OFR2 run on CsCl-type MnPd, +2.4% biaxial strain in the (001) plane, other dimensions held (remark: not the ground state) finished: density of states within about 0.2 eV of the Fermi energy = 0.508 states/eV per atom, mean Fermi velocity ⟨vF⟩ = 5.456 10⁵ m/s, spin polarization near EF = -44.88 %, maximum local spin moment = 4.051 μ_B, mean in-plane normal stress in the tension-positive convention = 5.176 GPa; vs lab value: unstrained MnPd (P4/mmm): ordered moment = 4.4 μB (for Mn, neutron diffraction)
PBEsol+SOC run on CoF6Y (R-3, No. 148) (remark: doubtful: the average over energy may be far from the value at the Fermi level itself, and can even change the other way) finished: density of states within about 0.2 eV of the Fermi energy = 0.856 states/eV per atom